Computed values

formula	system	method	remark	oxygen-17 quadrupolar coupling C_Q [MHz]	quadrupolar asymmetry parameter ηQ
InGaZnO₄ in a low-density amorphous state at 5.24 g/cm³	O atom (of a hydroxyl; neighbours Zn at 2.01 Å (which has 4 O), Zn at 2.10 Å (4 O), Zn at 2.19 Å (4 O); H at 0.988 Å; 0.99 Å from the defect) at interstitial H (charge -1; as a hydroxyl; nearest metals Zn at 2.4 Å, Zn at 2.5 Å, Zn at 2.6 Å, In at 3.1 Å and Ga at 3.3 Å)	HSE06 on r²SCAN geometries	such values missed their lab check; a learned potential made the glass; metals trap two of the electrons, and in HSE06 such forms are almost never as stable as charge +1; includes a lasting rearrangement of the glass	-4.77	0.86